Within r2SCAN+D3(BJ), Pt4S3Se5 (space group P3m1) (P3m1 order with 12% unlike pairs) is found to have a mass density of 8.720 g/cm³, a mean NN distance of 2.463 angstrom, a unit cell dimension a of 3.657 angstrom and a cell length c of 20.90 angstrom.